DFT results

When the band of the C-C stretch of CH bonded to two C and Hf (mixed with the bend of CH bonded to two C and Hf; the higher in wavenumber of 2 such; 4 modes per cell) at the reacting site after the step O-H* + HfCp2Cl2 → O-Hf(C5H5)2Cl* + HCl on α-cristobalite SiO2(101) with 4.9 single silanols per nm² (1.6 nm² cell) is calculated with DFT (PBEsol) (remark: such values missed their lab check in r2SCAN+rVV10; the product may have lower forms), the ω_harm (intensity-weighted mean) is 1378 cm⁻¹.

We ran r2SCAN meta-GGA on a magnesium–arsenic defect pair (Mg_Si–As_Si) in 4H-CSi (4H polytype, charge -1, C1 symmetry, local vibrational mode: the 5th highest of 5, mostly of atoms other than the defect's Mg, in a phonon gap) (remark: its lab check passed, but had no case like this; the structure may be metastable in r2SCAN) and found that its harmonic vibrational frequency is 680 cm⁻¹, its ω_harm (²⁶Mg substituted for ²⁴Mg at the defect Mg) is 678 cm⁻¹ and its wavenumber ν̃ in the harmonic approximation (C-13 rather than C-12 at a site 2.09 Å away from the defect's Mg) is 661 cm⁻¹.

We ran RPBE at r²SCAN's lattice on a hydrogen–titanium defect pair (H_i–Ti_Hf) in o-HfO2 (Pca21) (charge -2, C1 symmetry, local vibrational mode: the 2nd highest of 3) and found that its harmonic vibrational frequency is 1374 cm⁻¹.

We ran r²SCAN+rVV10 on the band of the N-H stretch of weakly hydrogen-bonded NH bonded to two Si (3 modes per cell) at the reacting site after the step N-H* + HfCl4 → N-HfCl3* + HCl on (10-10) surface of β-Si3N4 bearing 4.5 NH2 and 4.5 NH per square nanometer (cell area 1.3 nm²) (remark: such values missed their lab check in r2SCAN+rVV10; the product may have lower forms) and found that its ω_harm (intensity-weighted mean) is 3488 cm⁻¹ and its ω_harm (D in place of H) is 2550 cm⁻¹.

We ran DFT (PBEsol) on the band of the Si-O stretch of OH bonded to Si (mixed with the bend of OH bonded to Si; motion of the slab's own bonds; one mode per cell) at the reacting site after the step H2O(g) → OH* + H* (at two bonded surface atoms (bare Si and bare Si)) on otherwise H-terminated Si(110) (cell area 1.3 nm²) (remark: the product may have lower forms) and found that its harmonic frequency is 789 cm⁻¹.

When a nitrogen–fluorine defect pair (N_S–F_S) in 2H-MoS2 (2H polytype, at the measured lattice, charge -1, Cs symmetry, local vibrational mode: the 2nd highest of 5) is calculated with HSE06 hybrid DFT, the harmonic vibrational frequency is 589 cm⁻¹.

When the band of the skeletal bend at CH bonded to two C and two Mo (mixed with the skeletal bend at C bonded to two C and two Mo; the higher in wavenumber of 2 such; one mode per cell) at the reacting site after the step C5H5* → C5H4* + H* (earlier: Cp is adsorbed alone) on pristine Mo(110) slab (cell area 1.1 nm²) is calculated with DFT (PBEsol) (remark: such values missed their lab check in r2SCAN+rVV10; the product may have lower forms), the harmonic frequency is 618 cm⁻¹.

When the band of the bend of SiH bonded to two Ge and Si (the lower in wavenumber of 2 such; one mode per cell) at the reacting site after the step BH3(g) → BH2* + H* (at the two atoms of one dimer (bare Si and bare Si)) on clean 2×1-reconstructed Si0.5Ge0.5(001) surface (cell area 2.5 nm²) is calculated with r²SCAN+rVV10 (remark: the product may have lower forms), the harmonic frequency is 567 cm⁻¹ and the ω_harm (D in place of H) is 436 cm⁻¹.

We ran DFT (PBEsol) on the band of the antisymmetric N-C stretch of CH3 bonded to N (mixed with the rock of CH3 bonded to N; one mode per cell) at the reacting site before the step NMe2* → NMe* + CH3* (earlier: NMe2 is adsorbed alone) on pristine Ru(0001) slab (cell area 1.0 nm²) (remark: such values missed their lab check in r2SCAN+rVV10) and found that its harmonic frequency is 1127 cm⁻¹.

When the band of the bend of OH bonded to Ga (the lower in wavenumber of 2 such; one mode per cell) at the reacting site before the step O-H* + Si(OEt)4 → O-Si(OEt)3* + EtOH on OH-terminated amorphous InGaZnO4 (6.9 OH nm⁻²) (cell area 1.2 nm²) is calculated with DFT (PBEsol) (remark: such values missed their lab check in r2SCAN+rVV10; one small patch, and a learned potential made the glass), the harmonic frequency is 813 cm⁻¹.

We ran rev-vdW-DF2 on the band of the symmetric C-H stretch of CH3 bonded to N (one mode per cell) at the reacting site after the step SiMe3(NMe2) → SiMe3* + NMe2* on bare (110) surface of InAs (cell area 1.6 nm²) (remark: the product may have lower forms) and found that its harmonic frequency is 2804 cm⁻¹.

When Fe on Ga's site next to S on N's site in wurtzite GaN (P63mc) (charge 0, Cs symmetry, local vibrational mode: the 2nd highest of 3, in a phonon gap) is calculated with HSE06 at r²SCAN's lattice (remark: its lab check passed, but had no case like this), the harmonic vibrational frequency is 406 cm⁻¹.